| formula | space group | system | functional | surface energy [J/m²] |
|---|---|---|---|---|
| In1 O6 Sr2 Ta1 | I4/m | (100) facet | r²SCAN | 1.32 |